Simulation summary

DFT (r2SCAN) predicts that Ta3Be2Si(1 0 0) surface (space group Fddd) has a surface energy of 2.97 J/m2.

DFT (r2SCAN) predicts that HfNi4Cu (space group P63mc) has a B0 of 198 GPa.

DFT (r2SCAN) predicts that ScMoB4 (space group Pbam) has a volume of 9.9 Å³ per atom.

DFT (r2SCAN) predicts that Y4Zr5W2C8 (space group C2/m) has a net magnetization of 0.00 Bohr magnetons per atom.

hybrid DFT (HSE06) gives Mg2Mn3O8 (space group P4332) (remark: the magnetic order is undecided) a site magnetic moment (max.) of 2.52 μ_B, a μ0M of 0.25 T and an energy change from FM to the most stable non-FM ordering of 0.0 meV per magnetic atom.

DFT (r2SCAN) gives B2 PdBe(2 1 0) surface (space group Pm-3m) a surface energy of 1.91 J/m2.

DFT (r2SCAN) gives the (010) surface of Sr2As7I (space group P21/m) a surface energy of 0.21 J/m2.

DFT (r2SCAN) gives Tl8Al4Si2Te3Se11 (space group P1) a net magnetization of 0.00 Bohr magnetons per atom.

DFT (r2SCAN) predicts that Sr2CuVO6 (space group Fm-3m) has a site magnetic moment (max.) of 0.94 μ_B, a μ0M of 0.00 T and an energy change from FM to the most stable non-FM ordering of -140 meV per magnetic atom.

hybrid DFT (HSE06) gives AgCu2SbS4 (space group I-4) a volume of 21.2 Å³ per atom.

hybrid DFT (HSE06) predicts that TlBa2TaO6 (space group R-3) has a calculated band-gap energy of 3.83 eV.

DFT (r2SCAN) predicts that Ce8BiTh3O24 (space group P3m1) has a ρ of 8.05 g/cm³ and an energy relative to competing phases of 34 meV per atom.